Calculated properties

| crystal | case | functional | remark | Fermi energy above the conduction band edge for jellium doping of the pure host to the same electron density [eV] |
|---|---|---|---|---|
| AlSb (F-43m) with 6.25% of the Sb atoms replaced by Te (1.1×10²¹ cm⁻³) | ordered neutral dopants, r2SCAN+rVV10 lattice parameters of the pristine host, spin-orbit coupling neglected | LAK on r2SCAN geometries | not checked against measurements; the sampled k-points may miss some valleys | 0.258 |